{"compound": "polar o-phase (Pca21) Hf0.5Zr0.5O2 (111) film with 6 layers of metal ions and vacuum on both sides", "system": "polar axis c, Hf and Zr in alternate planes, with 1 × (OH⁻ added on the positive face and H⁺ added on the negative face), doped with 1 Ti for Hf per 45 Å² cell, dopants in the outermost cation layer at the polarization's positive face", "method": "PBEsol on r2SCAN+rVV10 geometries", "remark": "not checked against measurements; sensitive to the arrangement of H", "doping-induced change in the vacuum level difference (positive polar surface minus negative polar surface) [eV]": 0.09}
{"compound": "polar o-phase (Pca21) Hf0.5Zr0.5O2 (001) film with 6 layers of metal ions and vacuum on both sides", "system": "polarization parallel to c, Hf and Zr on alternate planes, 1×2 cell, 2 × (OH⁻ added at the polarization's positive face, H⁺ added at its negative face), 2 Nd substituting Hf and 1 O vacancy per 53 Å² cell, dopants in the outermost cation layer at the polarization's positive face", "method": "PBEsol on r2SCAN+rVV10 geometries", "remark": "not checked against measurements; includes a lasting rearrangement of the host; sensitive to the arrangement of H", "doping-induced change in the vacuum level difference (positive polar surface minus negative polar surface) [eV]": -0.35}